Simulation summary

| formula | space group | system | functional | remark | result |
|---|---|---|---|---|---|
| TiSnSSe3 | - | freestanding sheet | MS-PBEl | - | near-Fermi-level density of states (DOS, window half-width ≈ 0.4 eV) 0.206 states/eV per atom |
| Ti5MnIr6 | P2/m | Hf substituting for Ti (next to 8 Ir and 4 Ti), 1 in 10 | HSEsol | not the ground state | near-Fermi-level density of states (DOS, window half-width ≈ 0.4 eV) 0.322 states/eV per atom; spin polarisation near the Fermi level -1.55 %; total spin magnetic moment of the cell 9.916 μB; largest local spin magnetic moment μ_spin 4.265 μB |
| hexagonal Ti6TaAlC4 | P-6m2 | neutral Ti_Ta, 48-atom cell | r2SCAN+D3(BJ)-ATM | - | near-Fermi-level density of states (DOS, window half-width ≈ 0.4 eV) 0.442 states/eV per atom |
| 9R-BaRuO3 | R-3m | - | DFT-HSE06 | - | near-Fermi-level density of states (DOS, window half-width ≈ 0.4 eV) 0.364 states/eV per atom |
| tetragonal Ca2PtAu | P4/mmm | In_Au, 1 in 8 | HSE12s | - | near-Fermi-level density of states (DOS, window half-width ≈ 0.4 eV) 0.355 states/eV per atom |
| hexagonal Zr4C2SbS | P-6m2 | - | r2SCAN+SOC | - | near-Fermi-level density of states (DOS, window half-width ≈ 0.4 eV) 0.368 states/eV per atom |
| Zr3Cu4Si4 | C2/m | Ta substituting for Zr (12-fold site), 1 in 9 | WC | - | near-Fermi-level density of states (DOS, window half-width ≈ 0.4 eV) 0.436 states/eV per atom |
| orthorhombic Mg2In5Bi | Pbam | - | DFT-PBEsol | - | near-Fermi-level density of states (DOS, window half-width ≈ 0.4 eV) 0.447 states/eV per atom |
| trigonal Nb10Ga6C | P-31m | - | DFT-HSE06 | - | near-Fermi-level density of states (DOS, window half-width ≈ 0.4 eV) 0.431 states/eV per atom |
| rhombohedral Ti2SbTe2 | R-3m | neutral v_Te, 35-atom cell | rVV10 | - | near-Fermi-level density of states (DOS, window half-width ≈ 0.4 eV) 0.961 states/eV per atom |
| rhombohedral Co2Cu5Al | R-3m | - | DFT-r2SCAN | - | near-Fermi-level density of states (DOS, window half-width ≈ 0.4 eV) 0.455 states/eV per atom; spin polarisation near the Fermi level -36.74 %; largest local spin magnetic moment μ_spin 1.963 μB |
| BaLaSiGe | Cmc21 | - | PBEsol+D3(BJ) | - | near-Fermi-level density of states (DOS, window half-width ≈ 0.4 eV) 0.689 states/eV per atom |
| A15 Nb3Al | - | Cd_Al, 6.25% Cd | DFT-HSE06 | - | near-Fermi-level density of states (DOS, window half-width ≈ 0.4 eV) 0.896 states/eV per atom |
| L12 VCo3 | - | - | DFT-PBEsol | - | near-Fermi-level density of states (DOS, window half-width ≈ 0.4 eV) 0.998 states/eV per atom |
| cubic Ba3Ta4O12 | Im-3m | - | optB88-vdW | - | near-Fermi-level density of states (DOS, window half-width ≈ 0.4 eV) 0.166 states/eV per atom |
| tetragonal Ca2PtNiN | P4/mmm | Pb_Pt, 1 in 6 | rev-vdW-DF2 | - | near-Fermi-level density of states (DOS, window half-width ≈ 0.4 eV) 0.480 states/eV per atom |
| monoclinic PtPd4Bi | C2/m | Pb_Bi, 1 in 6 | DFT-r2SCAN | - | near-Fermi-level density of states (DOS, window half-width ≈ 0.4 eV) 0.747 states/eV per atom |
| tetragonal MoCo3Al2 | P4/mmm | In_Al, 12.5% In | DFT-HSE06 | - | near-Fermi-level density of states (DOS, window half-width ≈ 0.4 eV) 0.244 states/eV per atom |
| monoclinic Ta3MoAs3P | Cm | neutral v_Ta (site 3 of 3), 24-atom cell | DFT-PBEsol | - | near-Fermi-level density of states (DOS, window half-width ≈ 0.4 eV) 0.357 states/eV per atom |
| hexagonal ScCu5 | P6/mmm | Zn_Cu (6-fold site), 1 in 30 | DFT-PBEsol | - | near-Fermi-level density of states (DOS, window half-width ≈ 0.4 eV) 0.579 states/eV per atom |
| cubic ZrFeNi4 | F-43m | - | DFT-r2SCAN | - | near-Fermi-level density of states (DOS, window half-width ≈ 0.4 eV) 0.856 states/eV per atom; spin polarisation near the Fermi level -54.79 %; largest local spin magnetic moment μ_spin 3.239 μB |
| tetragonal Ti2IrNiCu2Al2 | P-4m2 | Cd_Cu (site 1 of 2), 1 in 8 | DFT-r2SCAN | - | near-Fermi-level density of states (DOS, window half-width ≈ 0.4 eV) 0.518 states/eV per atom |
| tetragonal La2PtZn3Ga4 | P-4m2 | - | DFT-HSE06 | - | near-Fermi-level density of states (DOS, window half-width ≈ 0.4 eV) 0.355 states/eV per atom |
| monoclinic Y2PdGa2 | C2/m | Zn_Ga (4-fold site), 25% Zn | vdW-DF-cx | - | near-Fermi-level density of states (DOS, window half-width ≈ 0.4 eV) 0.767 states/eV per atom |
| cubic TmPd2In | Fm-3m | - | LDA+U | - | near-Fermi-level density of states (DOS, window half-width ≈ 0.4 eV) 1.485 states/eV per atom; spin polarisation near the Fermi level -66.68 %; largest local spin magnetic moment μ_spin 1.526 μB |
| hexagonal TaVSi | P-62m | - | DFT-PBEsol | - | near-Fermi-level density of states (DOS, window half-width ≈ 0.4 eV) 0.936 states/eV per atom; spin polarisation near the Fermi level -2.45 %; Voigt–Reuss–Hill shear modulus 101.4 GPa; aggregate Young's modulus Y (VRH) 262.5 GPa; elastic constant C11 347.4 GPa; elastic constant C12 142.7 GPa |
| Cd2Au2InSn | P-4m2 | - | DFT-PBEsol | - | near-Fermi-level density of states (DOS, window half-width ≈ 0.4 eV) 0.351 states/eV per atom |
| Hf5Si3 | P63/mcm | - | mBEEF | - | near-Fermi-level density of states (DOS, window half-width ≈ 0.4 eV) 0.454 states/eV per atom |
| alpha-Sn | Fd-3m | Pd_Sn, 1 in 32 | r2SCAN+rVV10 | - | near-Fermi-level density of states (DOS, window half-width ≈ 0.4 eV) 0.241 states/eV per atom |
| orthorhombic CsFe2SbP | Cmcm | - | TM | - | near-Fermi-level density of states (DOS, window half-width ≈ 0.4 eV) 0.693 states/eV per atom; spin polarisation near the Fermi level -54.49 %; largest local spin magnetic moment μ_spin 0.914 μB |
| Nb3Mo3PtAl | R3 | neutral Pt-on-Nb antisite, 32-atom cell | r2SCAN+SOC | - | near-Fermi-level density of states (DOS, window half-width ≈ 0.4 eV) 0.885 states/eV per atom |
| orthorhombic Ti5NbRu6 | Immm | neutral N_i, 24-atom cell | DFT-HSE06 | - | near-Fermi-level density of states (DOS, window half-width ≈ 0.4 eV) 0.240 states/eV per atom |